cubic BaSnO3 (Pm-3m) by r2SCAN+rVV10 -> hydrogenic acceptor ionization energy EA 152.72 meV, orbit radius of an acceptor-bound hole in the hydrogenic model 3.0 angstrom, hydrogenic donor binding energy 10.64 meV, aB* of a hydrogen-like donor 38.4 angstrom, static dielectric constant for point-charge screening 17.6